Compound; Space group; System; Theory; Remark; Result
GeSi13; R3m, no. 160; -2% biaxial strain in the (0001) plane; PET-OMAD-S (machine-learned potential); -; volume 19.6 Å³ per atom
Hg2ZnSeTe2; I-4m2, no. 119; -; DFT (PBEsol); -; formation energy -0.24 eV per atom
Ag2PdAl; P3m1, no. 156; at 2.5 GPa; BLYP; doubtful; mean Fermi velocity 7.843 10⁵ m/s
SnGe6Pb; Pm, no. 6; -2% biaxial strain in the (100) plane; DFT (PBE); -; "lattice constant a 7.459 Å; lattice constant b 4.182 Å; lattice constant c 7.303 Å; density 5.868 g/cm³; mean distance to the nearest neighbour 2.531 Å; shortest distance from Pb to its first shell of neighbours 2.671 Å"